Computed values

The Y_Zr-La_Hf complex in ordered Hf0.5Zr0.5O2 (space group No. 7) (polar orthorhombic phase, Hf and Zr in alternate (001) planes, charge -1, spin 1/2, about C1 symmetry, nucleus: Zr with 7 O at 2.04 to 2.22 Å, 3.19 Å from the atom with the most spin) was studied in r²SCAN on HSE06 geometries (remark: this charge is never the stable one; the defect's images may have set the spin's place; the isotropic part lacks core polarization; in a test radical the isotropic part was over 25% off the all-electron value), where its axial hyperfine parameter b of ⁹¹Zr (defined by A∥ = a + 2b) equals -0.35 MHz.

Within PBEsol on HSE06 geometries, the Au_Zr defect in m-ZrO2 (charge +2, spin 1/2, about C1 symmetry, nucleus: Zr with 7 O at 2.03 to 2.28 Å, 2.17 Å from the atom with the most spin) (remark: the isotropic part lacks core polarization) is found to have an axial hyperfine parameter b of ⁹¹Zr (defined by A∥ = a + 2b) of 0.03 MHz.

Within DD-PBE0 on HSE06 geometries, F on O's site next to a vacancy of O in ZrSiO4 (space group I41/amd) (charge 0, spin 1/2, about Cs symmetry, nucleus: Zr with 7 O at 2.10 to 2.29 Å, 3.01 Å from the atom with the most spin) (remark: hardly checked against measurements for such a metal; this charge is never the stable one; the orbital term is left out, and may be large; the isotropic part lacks core polarization) is found to have an axial hyperfine parameter b of ⁹¹Zr (defined by A∥ = a + 2b) of -3.63 MHz.

The Cu_i-Zr_Hf complex in monoclinic HfO2 (space group No. 14) (charge +2, spin 1/2, about C1 symmetry, nucleus: Zr with 7 O at 2.04 to 2.26 Å, part of the defect, 3.8 Å from the atom with the most spin) was studied in DD-PBE0 on HSE06 geometries (remark: hardly checked against measurements for such a metal; the isotropic part lacks core polarization), where its axial hyperfine parameter b of ⁹¹Zr (defined by A∥ = a + 2b) equals -0.76 MHz.